Simulation summary

MoPt$_{9}$Sn$_{2}$ (P4/mmm) / r2SCAN / mean atomic volume 16.0 Å^3/atom
CaPb(BO3)2 (R-3) / r2SCAN / mean atomic volume 11.7 Å^3/atom
BaCu(PO$_{4}$)Cl (P2$_{1}$2$_{1}$2$_{1}$) / r2SCAN+U / mean atomic volume 15.6 Å^3/atom
Ga$_{4}$SnSb$_{2}$Te (I$\bar{4}$2m) / r2SCAN+rVV10 / mean atomic volume 29.0 Å^3/atom
Ti6Ni7Al16 (Fm-3m) / r2SCAN / mean atomic volume 13.9 Å^3/atom
Pd5Zn2In (I4/mmm) / r2SCAN / mean atomic volume 14.9 Å^3/atom
Tl$_{2}$ReI$_{2}$Br$_{4}$ (C2/m) / r2SCAN+rVV10 / mean atomic volume 32.1 Å^3/atom
Y$_{6}$Cu$_{11}$O$_{24}$ (P$\bar{1}$) / r2SCAN / mean atomic volume 11.1 Å^3/atom